Computed values

- amorphous In-Ga-O with In:Ga = 1:2, O atom (bonded to 2 In and 1 Ga at 1.84 to 2.09 Å), defect-free, quenched sample 8: r2SCAN with semicore states (remark: such values missed their lab check; a learned potential made the glass) ¹⁷O quadrupole coupling constant (C_Q) -4.71 MHz
- amorphous In-Zn-O with In:Zn = 1:2, O atom (bonded to 2 In and 2 Zn at 1.95 to 2.21 Å), defect-free, quenched sample 3: r2SCAN with semicore states (remark: such values missed their lab check; a learned potential made the glass) ¹⁷O quadrupole coupling constant (C_Q) -1.42 MHz
- non-crystalline In₂O₃, O atom (bonded to 4 In; 3.09 Å from the defect) at an O vacancy with one H 3.8 Å away (charge -1; as H on metal; the missing O was bonded to 3 In; the metals nearest to the vacant site are In at 1.8 Å, In at 1.9 Å, In at 2.2 Å, In at 3.5 Å and In at 3.5 Å): LAK on r2SCAN geometries (remark: such values missed their lab check; a learned potential made the glass; it may ionize in a larger cell; metals trap two of the electrons, and in HSE06 such forms are almost never as stable as charge +1) ¹⁷O quadrupole coupling constant (C_Q) -1.98 MHz
- non-crystalline In–Ga–Zn oxide with [In]:[Ga]:[Zn] = 2:1:3, O atom (bonded to 2 Ga and 1 Zn; 2.94 Å from the defect) at interstitial H (charge -1; as H on metal; nearest metals Zn at 1.7 Å, Ga at 1.8 Å, In at 2.6 Å, Ga at 3.0 Å and Zn at 3.0 Å): LAK on r2SCAN geometries (remark: such values missed their lab check; a learned potential made the glass; usually not the lowest form at this charge) ¹⁷O quadrupole coupling constant (C_Q) 5.20 MHz